First-principles data

With VASP (PBE, k-mesh), we obtain for an uncharged OV defect in a (+2, +2, −1)%-strained 3C-SiC crystal a zero-phonon line of 0.8962 eV, a Huang-Rhys factor S of 0.915 and a Stark dipole along z of -1.15 D.
With our DFT code (PBE), we obtain for hBN with C on B(0,0) B(1,0) B(2,1) N(-1,0) N(0,-1) N(0,0) at (+1, 0)% strain a zero-phonon line of 1.430 eV, a Huang-Rhys factor S of 2.14, a Stark dipole of 17.6 D and a triplet above the ground state of 1.01 eV.
Calculations on an uncharged OV defect in a (+2, +2, −2)%-strained 3C-SiC crystal with VASP (PBE, k-mesh) yield a zero-phonon line of 0.8835 eV, a Huang-Rhys factor S of 0.893 and a Stark dipole along z of -1.08 D.